According to DFT (r2SCAN), scheelite-type yttrium orthovanadate in I41/a, No. 88 has a calculated density of 4.78 g/cm^3 and a cohesive energy of 6.63 eV/atom. Experiment gives YVO4 (I41/amd) a density of 4.22 g/cm³ (298 K).
According to r2SCAN+U, Ni2MoO6 in P321 has a calculated minimum direct band gap of 0.39 eV.
According to DFT (r2SCAN), the (101) tetragonal Cu2Gd4O surface in I4/mmm, No. 139 has an electron work function of 2.41 eV.
At the DFT (r2SCAN) level, orthorhombic Zr5Hf3O15 in Fmm2, No. 42 shows a cell volume per atom of 11.6 Å³/atom.
According to RPBE, the (001) orthorhombic Nb8LiO10 surface in Pmmm, No. 47 has a N adsorption energy (RPBE) of -1.15 eV.
According to band alignment in G0W0 (on r2SCAN's bands), the (100) rutile germania surface in P42/mnm, No. 136 has a G₀W₀ ionisation potential (IP) of 10.12 eV and a depth of the G0W0 quasiparticle conduction band edge below the vacuum level of 5.63 eV.
At the DFT (r2SCAN) level, rhombohedral Ni2Co in R-3m, No. 166 shows a cell volume per atom of 10.6 Å³/atom.
According to DFT (r2SCAN), monoclinic In2MgPbNa4Se2S6 in P2/m, No. 10 has a calculated density of 4.30 g/cm^3, an E_hull (compound itself excluded from the hull) of 53 meV per atom and a cohesive energy of 3.32 eV/atom.
At the r2SCAN+rVV10 level, the (0001) rhombohedral Ga2GeSiSe2 surface in R-3m, No. 166 shows an E_surf of 0.13 J m⁻².
At the r2SCAN+rVV10 level, monoclinic Na2GeSe3 in P21/c, No. 14 shows an EST(h⁺) of 0.04 eV and an energy of the self-trapped hole level above the valence band maximum of 0.47 eV.
At the r2SCAN+rVV10 level, orthorhombic La2SiO4Se in Pbcm, No. 57 shows a K0 of 110 GPa.
At the DFT (r2SCAN) level, the (112) surface of Li2BeSiSe4 in I-4 shows an E_surf of 0.47 J m⁻².
According to DFT (r2SCAN), the (010) orthorhombic bismuth metasilicate surface in Cmc21, No. 36 has an E_surf of 0.69 J m⁻².
At the r2SCAN+rVV10 level, monoclinic SnLa3KTe3 in P21/m, No. 11 shows a formation energy from the elements of -1.57 eV/atom.
At the r2SCAN+rVV10 level, K6Li3Al3Sb2As4 in C2/c shows a calculated density of 3.10 g/cm^3, an E_hull (compound itself excluded from the hull) of 8 meV per atom and a cohesive energy of 2.94 eV/atom.
At the DFT (r2SCAN) level, the (010) orthorhombic TlZnO5As surface in Pnnm, No. 58 shows an E_surf of 0.54 J m⁻².
At the DFT (r2SCAN) level, cubic Ta3HfCs2O9F3 in P-43m, No. 215 shows a net spin moment of 0.00 μB/atom.
According to DFT (r2SCAN), trigonal Sc4KB6O2 in P-3m1, No. 164 has a cell volume per atom of 11.2 Å³/atom.
At the HSE06, as a correction to r2SCAN+rVV10 level, the (001) orthorhombic CuLi2Cs3SeS2 surface in Pmmn, No. 59 shows a HSE06 ionization potential of 1.66 eV and an electron affinity χ of the lowest-energy surface calculated with HSE06 of -0.87 eV.
At the DFT (r2SCAN) level, rhombohedral Pd17LaSr6 in R3m, No. 160 shows a calculated bandgap of 0.00 eV.
According to DFT (r2SCAN), trigonal V2TmK2RbO8 in P-3m1, No. 164 has a calculated density of 4.09 g/cm^3 and an E_hull (compound itself excluded from the hull) of -11 meV per atom.
According to DFT (r2SCAN), tetragonal IrRuLaSi2 in P4/nmm, No. 129 has a net spin moment of 0.00 μB/atom.
According to r2SCAN+rVV10, orthorhombic Cd6GeTe8 in Imm2, No. 44 has a calculated density of 5.73 g/cm^3, an E_hull (compound itself excluded from the hull) of 56 meV per atom and a cohesive energy of 2.50 eV/atom.
According to DFT (r2SCAN), cubic OsCeRa2O6 in Fm-3m, No. 225 has a calculated bandgap of 0.07 eV.